the (001) Ta3Mo surface [P4/nmm, #129] (13.0 Å film) was studied in DFT-r2SCAN, where its work function φ equals 3.96 eV.

Within r2SCAN+SOC, the (101) La4Sc surface [I4/mmm, #139] (3.6 Å film) is found to have a work function φ of 2.92 eV.